DFT-r2SCAN gives LaAu9Bi2 in R-3m a colour CIELAB (L*) of 78, a colour CIELAB (a*) of 3, a colour CIELAB (b*) of -1 and a colour CIELAB (C*) of 3.
DFT-r2SCAN gives SrCa2Cu in Cmcm a colour CIELAB (L*) of 88, a colour CIELAB (a*) of -4, a colour CIELAB (b*) of 13 and a colour CIELAB (C*) of 13.
DFT-r2SCAN gives Mg2Au3Sn in P4/mmm a colour CIELAB (L*) of 91, a colour CIELAB (a*) of 2, a colour CIELAB (b*) of 1 and a colour CIELAB (C*) of 2.
DFT-r2SCAN predicts that Ti5PtZn2 in I4/mmm has a colour CIELAB (L*) of 76, a colour CIELAB (a*) of 4, a colour CIELAB (b*) of 2 and a colour CIELAB (C*) of 5.
DFT-r2SCAN gives AlB2-type zirconium diboride in P6/mmm a colour CIELAB (L*) of 78, a colour CIELAB (a*) of -1, a colour CIELAB (b*) of 3 and a colour CIELAB (C*) of 3.
DFT-r2SCAN gives HfZr2NiCu2Al3 in Amm2 a colour CIELAB (L*) of 78, a colour CIELAB (a*) of 1, a colour CIELAB (b*) of 1 and a colour CIELAB (C*) of 2.
DFT-r2SCAN gives Cu3SnS4 in P-43m a colour CIELAB (L*) of 51, a colour CIELAB (a*) of 0.00, a colour CIELAB (b*) of -2 and a colour CIELAB (C*) of 2.
r2SCAN+rVV10 predicts that Y3BiSe2 in P-3m1 has a colour CIELAB (L*) of 61, a colour CIELAB (a*) of 6, a colour CIELAB (b*) of 5 and a colour CIELAB (C*) of 8.
DFT-r2SCAN predicts that TiNb4Mo3 in Pmmm has a colour CIELAB (L*) of 81, a colour CIELAB (a*) of 1, a colour CIELAB (b*) of 2 and a colour CIELAB (C*) of 2.
DFT-r2SCAN gives Zr6CoNi in Amm2 a colour CIELAB (L*) of 82, a colour CIELAB (a*) of -2, a colour CIELAB (b*) of 3 and a colour CIELAB (C*) of 3.
DFT-r2SCAN predicts that LaY2Mg3Ir2Pt in Amm2 has a colour CIELAB (L*) of 79, a colour CIELAB (a*) of 2, a colour CIELAB (b*) of -1 and a colour CIELAB (C*) of 2.
DFT-r2SCAN predicts that Fe2IrGa in P4/mmm has a colour CIELAB (L*) of 83, a colour CIELAB (a*) of -4, a colour CIELAB (b*) of 10 and a colour CIELAB (C*) of 10.